DFT results

With r²SCAN on HSE06 geometries, we obtain for a pair made of hydrogen in an interstitial position and an iron atom occupying a gallium lattice site in α-gallium nitride (charge 0, spin 2, about Cs symmetry, nucleus: Ga with 4 N at 1.93 to 1.96 Å, 2.75 Å from the atom with the most spin, mean of 2 alike) a ⁶⁹Ga quadrupole coupling constant of -7.29 MHz and a spin-up minus spin-down electron count in the atom's Voronoi cell of 0.001 electrons. Calculations on an indium vacancy in InGaZnO4 (IGZO) (space group P2/m, monoclinic) (Ga and Zn ordered in rows, charge -2, spin 1/2, on the In site with 6 O at a mean 2.19 Å, about Cs symmetry, nucleus: Ga with 5 O at 1.87 to 2.17 Å, 4.8 Å from the atom with the most spin, mean of 2 alike) with HSE yield a ⁶⁹Ga quadrupole coupling constant of 8.53 MHz, an EFG asymmetry (V_xx − V_yy)/V_zz of 0.73 and a spin-up minus spin-down electron count in the atom's Voronoi cell of 0.000 electrons. Calculations on a zinc atom occupying a gallium lattice site in monoclinic gallium oxide (charge 0, spin 1/2, on the Ga site with 4 O at a mean 1.84 Å, about Cs symmetry, nucleus: Ga with 6 O at 1.93 to 2.14 Å, 4.7 Å from the atom with the most spin, mean of 2 alike) with r²SCAN on HSE06 geometries yield a ⁶⁹Ga quadrupole coupling constant of 12.5 MHz and a spin-up minus spin-down electron count in the atom's Voronoi cell of 0.000 electrons.